Formula, Symmetry, Case, Functional, Remark, Result
Ni3Sn3Bi(010) slab, "Cm, monoclinic", t_film = 8.2 Å, GGA-PBEsol, -, density of states within about 0.2 eV of the Fermi level 0.673 states/eV per atom
BaMgSi, P4/nmm, "(100) surface, 9.2 Å film", GGA-PBEsol, -, density of states within about 0.2 eV of the Fermi level 0.274 states/eV per atom
MoCrSi2(001) slab, "P21, monoclinic", t_film = 4.7 Å, DFT-LDA, -, density of states within about 0.2 eV of the Fermi level 0.876 states/eV per atom; spin polarisation near the Fermi level 1.15 %; largest spin moment on one atom 0.053 μB
FeSe, "P4/nmm, tetragonal", "ultrathin sheet, 1 layer thick", rev-vdW-DF2, doubtful, density of states within about 0.2 eV of the Fermi level 0.705 states/eV per atom